Crystal; Symmetry; System; Theory; Remark; Ionization potential [eV]
Sc2S3(10-10) slab; R-3c, rhombohedral; d_slab = 5.5 Å; DFT (r2SCAN); -; 7.0
Sr2Zn3As2O2(100) slab; I4/mmm, tetragonal; d_slab = 4.1 Å; vdW-DF-C09; -; 3.1
Hg2Zn3Se4Te(010) slab; R3m, rhombohedral; d_slab = 6.3 Å; rev-vdW-DF2; -; 5.5
SbAlTe3(100) slab; P-1, triclinic; d_slab = 8.1 Å; hybrid DFT (HSE06); -; 5.7
PdSe; P42/mmc; (101) surface, 6.3 Å film; hybrid DFT (HSE06); -; 5.6
YAuO(100) slab; P4/nmm, tetragonal; d_slab = 5.7 Å; DFT-PBEsol; -; 3.6
RhBi2; P21/c; (010) surface, 6.8 Å film; HSEsol+SOC; doubtful: this k-mesh is coarse for a metal; 4.1
SbPS4; C2221; (110) surface, 10.9 Å film; DFT (LDA); doubtful: the cells may differ in a second way, such as a distortion that only some of them made, so their differences needn't come from the stated change; 6.3
CaTlI3; P21/m; sheet, 2 layers; vdW-DF-cx; -; 5.7
Fr2Ni3Te4(110) slab; Fmmm, orthorhombic; d_slab = 5.7 Å; HISS; -; 3.3
NiVO4(001) slab; C2/m, monoclinic; d_slab = 6.0 Å; DFT (r2SCAN); -; 7.0
Sn3TeSe8; R-3m; sheet, 2 layers; HSE06+D3(BJ); doubtful: this k-mesh is coarse for a metal; 5.9
TiSnS3Se; Cm; sheet, 2 layers; r2SCAN+D3(BJ); doubtful; 6.5
ErVO4; I41/a; (001) surface, 5.5 Å film; DFT (r2SCAN); -; 7.6
Ag2GeTe3(010) slab; Cc, monoclinic; d_slab = 13.3 Å; hybrid DFT (HSE06); -; 5.4
Li5ReN4; Pmmn; (010) surface, 10.0 Å film; hybrid DFT (HSE06); -; 4.7
CsZnAs; C2/m; (010) surface, 10.4 Å film; TM; -; 3.3
YO2(010) slab; C2/m, monoclinic; d_slab = 5.6 Å; hybrid DFT (HSE06); -; 4.6
YGaI4; C2/m; sheet, 1 layer; rVV10; -; 5.6
H2Cd2O3; P-3m1, trigonal; two-dimensional crystal, 2 layers thick; r2SCAN+D3(BJ); -; 4.0
orthorhombic AgAlO2(100) slab; -; d_slab = 5.3 Å; DFT-PBEsol; -; 5.6
AgZn2BO4(100) slab; I-42m, tetragonal; d_slab = 11.8 Å; DFT (r2SCAN); -; 6.6
laurionite-type SrHOI(010) slab; -; d_slab = 10.5 Å; vdW-DF-cx; -; 5.0
LiPoO2Br(001) slab; P2_1/m, monoclinic; d_slab = 14.3 Å; DFT (r2SCAN); -; 6.0
LaTaO4(110) slab; Cmc2_1, orthorhombic; d_slab = 7.6 Å; DFT (r2SCAN); -; 6.0
Zn2OS(110) slab; I-42d, tetragonal; d_slab = 5.2 Å; WC; -; 5.9
MgSnPAs(010) slab; Cc, monoclinic; d_slab = 4.2 Å; hybrid DFT (HSE06); -; 6.0
ScNbO4; C2/c; (010) surface, 15.7 Å film; WC; doubtful: the cells may differ in a second way, such as a distortion that only some of them made, so their differences needn't come from the stated change; 6.6
Hg2ZnSe3(11-20) slab; P3m1, trigonal; d_slab = 8.4 Å; PBEsol+D3(BJ); -; 5.5
YBiO2I2; P4mm, tetragonal; two-dimensional crystal, 3 layers thick; BEEF-vdW; doubtful; 6.5
Pb4CdSTe4(11-20) slab; R-3m, rhombohedral; d_slab = 8.8 Å; r2SCAN+rVV10; -; 5.0
WTiO4(010) slab; P2_12_12, orthorhombic; d_slab = 9.9 Å; hybrid DFT (HSE06); -; 5.6